Calculated properties

## GaIn5N6 in P3m1, -0.5% uniaxial strain parallel to [0001]
GGA-PBE results
E_strain: 0.260 meV/atom
uniaxial stress (+ tensile, − compressive): -0.963 GPa